At the RPA@r2SCAN level, B₄AsP₃ (space group Cm, #8) shows an energy of mixing from BP and BAs in the P63mc structure of 15.01 meV/atom.